HSE gives HfAuAg4 (F-43m) a theoretical energy gap of 0.0 eV.
v2-sregTM predicts that Ga3AlP2As2 (Fmm2) ((100)-plane biaxial strain: +0.5%) has a theoretical energy gap of 1.3 eV.
r2SCAN+rVV10 gives VScO3 (P63/mmc) a theoretical energy gap of 0.6 eV.
HSE gives Cd2ZnTe3 (Immm) a theoretical energy gap of 0.0 eV.
GGA-PBEsol gives Mo2NbW5 (Cmmm) (in the unit cell of Ta2NbW5) a theoretical energy gap of 0.0 eV.
LC-ωPBE predicts that SrAuSeF (P4/nmm) has a theoretical energy gap of 6.1 eV.
r²SCAN predicts that Ta6W5Nb (Immm) has a theoretical energy gap of 0.0 eV.
LDA gives TbPt2Si2 (I4/mmm) a theoretical energy gap of 0.0 eV.